Calculated properties

Task: estimate the r²SCAN result for Bi diffusing by the vacancy mechanism in metallic silver (space group Fm-3m, #225) (Ag-site substitutional–vacancy pair, vacancy also on the Ag site).
Answer: Bader charge of Bi in the lowest-energy configuration 0.18 e, μ(Bi) in the lowest-energy state 0 Bohr magnetons, relaxation volume Ω_rel of the lowest-energy state 5.9 Å³ and shortest Bi–Ag interatomic distance in the most stable configuration 2.92 Å

Q: What does r²SCAN give for Bi migration by the vacancy mechanism in W2C (space group P-31m) (on W's site, paired with a vacancy of W)?
A: The Bader charge of Bi in the lowest-energy configuration is 0.23 e, the μ(Bi) in the lowest-energy state is 0 Bohr magnetons, the relaxation volume Ω_rel of the lowest-energy state is 3.3 Å³, the shortest Bi–C interatomic distance in the most stable configuration is 2.66 Å and the shortest Bi–W interatomic distance in the most stable configuration is 2.72 Å.

Q: What does r²SCAN give for Bi diffusing by the vacancy mechanism in nickel monosilicide (space group Pnma, #62) (Si-site species + V_Si pair, cell setting with b < a < c)?
A: The Bader charge of Bi in the lowest-energy configuration is 0.40 e, the μ(Bi) in the lowest-energy state is 0 Bohr magnetons, the relaxation volume Ω_rel of the lowest-energy state is 8.3 Å³, the shortest Bi–Ni interatomic distance in the most stable configuration is 2.44 Å and the shortest Bi–Si interatomic distance in the most stable configuration is 2.76 Å.